Relaxed structures from a DFT study of the aqueous cleavage of the Ge-O bond of Ge(OH)3-OGe(OH)3 (a cluster model of GeO2) by F⁻; 4 further explicit waters

They can include metastable forms and fragments. Learned potentials proposed many of the starting structures.

The reactants' complex (1 F, 2 Ge, 14 H and 11 O atoms, charge -1, singlet), relaxed in B3LYP-D4 in a continuum of water:
28
pbc="F F F"
O -1.247 0.013 2.114
Ge -1.224 1.278 0.865
O 0.29 2.187 0.834
O -2.596 2.362 1.149
O -1.572 0.588 -0.732
Ge -0.854 -0.83 -1.547
O -0.703 -0.449 -3.265
O -1.918 -2.225 -1.403
O 0.722 -1.2 -0.808
F 2.062 1.021 -0.686
O 3.153 0.365 1.643
O 1.014 -1.395 1.954
O 1.256 1.464 -3.179
O -2.698 -2.219 1.207
H -0.372 -0.478 2.15
H 0.971 1.759 0.238
H -2.567 2.784 2.023
H 0.002 0.244 -3.368
H -2.26 -2.288 -0.47
H 1.296 -0.38 -0.782
H 2.845 0.625 0.738
H 3.999 -0.086 1.504
H 0.871 -1.518 0.989
H 1.802 -0.801 1.98
H 1.616 1.336 -2.264
H 2.007 1.307 -3.771
H -3.645 -2.046 1.319
H -2.251 -1.417 1.567

The products' complex (1 F, 2 Ge, 14 H and 11 O atoms, charge -1, singlet), relaxed in B3LYP-D4 in a continuum of water:
28
pbc="F F F"
O 3.765 1.509 -1.413
Ge 2.538 0.477 -0.667
O 2.134 1.31 0.842
O 3.164 -1.155 -0.37
O 1.111 0.378 -1.739
Ge -0.507 -1.623 1.025
O -0.543 -1.569 -0.793
O 1.228 -2.309 1.071
O -1.149 -3.071 1.895
F -2.306 -0.936 1.057
O 0.05 -0.128 1.865
O -2.892 0.117 -1.369
O -0.937 2.138 -1.239
O -1.43 2.157 1.478
H 4.084 1.162 -2.262
H 1.404 0.805 1.29
H 2.478 -1.656 0.164
H -1.379 -1.181 -1.121
H 1.224 -3.267 0.928
H -2.109 -2.981 2
H -0.616 0.6 1.797
H -0.88 2.947 -1.769
H -2.886 -0.14 -0.424
H -2.288 0.89 -1.406
H -0.13 1.609 -1.456
H -1.276 2.221 0.505
H -2.391 2.087 1.572
H 0.54 -0.391 -1.463

An intermediate (1 F, 2 Ge, 14 H and 11 O atoms, charge -1, singlet), relaxed in B3LYP-D4 in a continuum of water:
28
pbc="F F F"
O 2.134 2.076 0.034
Ge 1.33 0.809 0.973
O -0.097 1.463 1.832
O 2.585 0.341 2.134
O 0.836 -0.536 -0.049
Ge -0.678 -1.593 -0.023
O -0.349 -2.089 -1.733
O -0.056 -2.611 1.341
O -1.755 -0.165 0.342
F -2.23 -2.673 -0.056
O -0.177 0.007 -3.487
O 0.302 3.577 -1.272
O 1.697 -1.945 3.306
O -1.56 1.684 -1.766
H 1.477 2.646 -0.451
H -0.893 1.023 1.454
H 2.314 -0.482 2.621
H -1.032 -2.711 -2.028
H -0.702 -3.299 1.567
H -2.671 -0.456 0.479
H 1.181 -1.747 4.102
H 0.752 0.277 -3.54
H -0.078 4.243 -0.679
H -0.427 2.916 -1.423
H -0.181 -0.776 -2.884
H 1.028 -2.196 2.621
H -1.667 1.09 -0.99
H -1.082 1.125 -2.425

An intermediate (1 F, 2 Ge, 14 H and 11 O atoms, charge -1, singlet), relaxed in B3LYP-D4 in a continuum of water:
28
pbc="F F F"
O -2.142 0.704 1.3
Ge -0.757 -0.405 1.489
O -0.071 -0.064 3.099
O -1.04 -2.053 1.133
O 0.539 0.223 0.315
Ge 1.197 2.039 0.065
O 2.798 1.334 -0.331
O -0.003 2.231 -1.265
O 0.746 2.321 1.782
F 1.799 3.78 -0.139
O -2.381 0.791 -1.439
O 0.993 -1.48 -1.562
O 1.134 -3.394 0.411
O -1.731 -1.939 -1.45
H -2.368 0.782 0.338
H 0.304 0.84 3.058
H 0.738 -0.419 -0.461
H 3.419 2.041 -0.567
H 0.041 3.123 -1.645
H 0.898 3.246 2.032
H -1.519 1.263 -1.479
H -2.167 -0.162 -1.552
H 0.057 -1.682 -1.792
H 1.232 -2.226 -0.959
H 0.329 -2.905 0.764
H 1.828 -3.249 1.07
H -1.563 -2.086 -0.471
H -2.31 -2.656 -1.746
